First-principles data

[r2SCAN+rVV10] (0001) face of beta-Si3N4 carrying 6.0 NH2 sites and 6.0 NH sites per nm², gain peak (mostly the N-H stretch of hydrogen-bonded NH2 bonded to Hf and Si) in the infrared difference spectrum (after less before, reacting groups only, field normal to the surface, 20 cm-1 line width) of the step N-H* + HfBr4 → N-HfBr3* + HBr, slab model with a cell area of 1.5 nm² (remark: such values missed their lab check in r2SCAN+rVV10; the product may have lower forms): harm. freq. = 3231 cm⁻¹
[RPBE at r2SCAN's lattice] zircon-type HfSiO4, phosphorus incorporated on the silicon sublattice paired with nitrogen incorporated on the oxygen sublattice (P_Si–N_O), charge 0, Cs symmetry, local vibrational mode: the 2nd highest of 2, in a phonon gap (remark: its lab check passed, but had no case like this; may lie within the host's longitudinal optical band): harm. freq. = 690 cm⁻¹
[PBEsol] bare Ru(0001), band of the C-C stretch of CH bonded to two C and Ru (mixed with the skeletal bend at Ru bonded to two C and 9 Ru; the 4th highest in wavenumber of 5 such; one mode per cell) at the reacting site after the step RuCp2 → Ru(C5H5)* + C5H5*, 1.0 nm² cell (remark: such values missed their lab check in r2SCAN+rVV10; the product may have lower forms): harm. freq. = 979 cm⁻¹
[r2SCAN+rVV10] α-cristobalite SiO2(101) surface with 4.9 single silanol groups per nm², band of the antisymmetric deformation of CH3 bonded to N (12 modes per cell) at the reacting site after the step Zr-O-H* + Hf(NMe2)4 → Zr-O-Hf(NMe2)3* + HNMe2 (earlier: ZrCl4 binds at O-H and loses Cl as HCl, then H2O replaces the grafted group's Cl with OH, releasing HCl (three times)), slab model with a cell area of 1.6 nm² (remark: such values missed their lab check in r2SCAN+rVV10; the product may have lower forms): harmonic freq. (intensity-weighted avg.) = 1474 cm⁻¹, harmonic wavenumber with deuterium substituted for hydrogen = 1062 cm⁻¹
[rev-vdW-DF2] 2×1-reconstructed (100) face of silicon with one hydrogen atom chemisorbed on every dimer atom, band of the C-C stretch of CH2 bonded to C and Si (mixed with the rock of CH3 bonded to C; wag of CH2 bonded to C and Si; the higher in wavenumber of 2 such; one mode per cell) at the reacting site after the step Si-H* + Si(nPr)Cl3 → Si-Si(nPr)Cl2* + HCl, slab model with a cell area of 1.2 nm² (remark: the product may have lower forms): harm. freq. = 1050 cm⁻¹
[PBEsol] bare monoclinic HfO2(-111), band of the rock of CH3 bonded to Si (the 3rd highest in wavenumber of 3 such; one mode per cell) at the reacting site after the step SiMe3(NMe2) → SiMe3* + NMe2*, 1.3 nm² cell (remark: such values missed their lab check in r2SCAN+rVV10; the product may have lower forms): harm. freq. = 632 cm⁻¹
[PBEsol at r2SCAN's lattice] InP, tin incorporated on the indium sublattice paired with beryllium incorporated on the indium sublattice (Sn_In–Be_In), charge 0, Cs symmetry, local vibrational mode: the 2nd highest of 6: harmonic frequency calculated in the 64-atom host supercell with one k-point = 457 cm⁻¹
[r²SCAN] GaN, interstitial fluorine paired with tin incorporated on the gallium sublattice (F_i–Sn_Ga), charge 0, Cs symmetry, local vibrational mode: the 6th highest of 6, in a phonon gap (remark: its lab check passed, but had no case like this): harm. freq. = 378 cm⁻¹
[PBEsol] a-InGaZnO4 surface at a coverage of 6.9 OH/nm², band of the Si-H stretch of SiH3 bonded to O (the 3rd highest in wavenumber of 3 such; one mode per cell) at the reacting site before the step O-SiH3* + H2O → O-SiH2(OH)* + H2 (earlier: SiH3(NiPr2) binds at O-H and loses NiPr2 as HNiPr2), slab model with a cell area of 1.2 nm² (remark: such values missed their lab check in r2SCAN+rVV10; one small patch, and a learned potential made the glass): harm. freq. = 2040 cm⁻¹
[PBEsol] bare (111)-oriented Al, band of the C-C stretch of CH bonded to two C (mixed with the bend of CH bonded to two C; the highest in wavenumber of 4 such; one mode per cell) at the reacting site after the step RuCp2 → Ru(C5H5)* + C5H5*, slab model with a cell area of 1.1 nm² (remark: such values missed their lab check in r2SCAN+rVV10; the product may have lower forms): harm. freq. = 1424 cm⁻¹
[RPBE] Ge, interstitial fluorine paired with a substitutional aluminum atom (F_i–Al_Ge), at the measured lattice, charge -2, C3v symmetry, local vibrational mode: the highest of 2, mainly a stretch of Al-F: harmonic frequency calculated in the 64-atom host supercell with one k-point = 506 cm⁻¹
[RPBE at r2SCAN's lattice] zinc-blende SiGe (F-43m), interstitial fluorine paired with phosphorus incorporated on the silicon sublattice (F_i–P_Si), an ordered alloy, charge 0, Cs symmetry, local vibrational mode: the 3rd highest of 7, in a phonon gap (remark: its lab check passed, but had no case like this): harmonic frequency calculated in the 64-atom host supercell with one k-point = 324 cm⁻¹
[PBEsol at r2SCAN's lattice] AlN, native nitrogen interstitial paired with hafnium incorporated on the aluminum sublattice (N_i–Hf_Al), charge +1, C1 but nearly Cs symmetry, local vibrational mode: the only one, mainly a stretch of N-N (remark: the structure changed as it relaxed): harm. freq. = 1262 cm⁻¹
[r²SCAN] hexagonal La2O3, interstitial hydrogen paired with yttrium incorporated on the lanthanum sublattice (H_i–Y_La), charge +1, C1 symmetry, local vibrational mode: the 2nd highest of 3, a bend or wag of H across its bond to O: harm. freq. = 1142 cm⁻¹, harmonic frequency with the defect's H replaced by D = 814 cm⁻¹
[PBEsol] hydroxylated α-Al2O3(0001) surface with 15.3 bridging OH groups per nm², band of the umbrella of CH3 bonded to C (one mode per cell) at the reacting site after the step O-SiMe3* + ZnEt2 → O-ZnEt* + SiMe3Et (earlier: SiMe3(NMe2) binds at O-H and loses NMe2 as HNMe2), slab model with a cell area of 1.4 nm² (remark: such values missed their lab check in r2SCAN+rVV10; another conformer than in r2SCAN+rVV10; the product may have lower forms): harm. freq. = 1328 cm⁻¹
[r2SCAN+rVV10] bare (110)-oriented Mo, gain peak (mostly the C-H stretch of CH3 bonded to Al and Mo) in the infrared difference spectrum (after less before, reacting groups only, field normal to the surface, 20 cm-1 line width) of the step AlHMe2 → AlMe2* + H*, slab model with a cell area of 1.1 nm² (remark: such values missed their lab check in r2SCAN+rVV10; the product may have lower forms): harm. freq. = 2716 cm⁻¹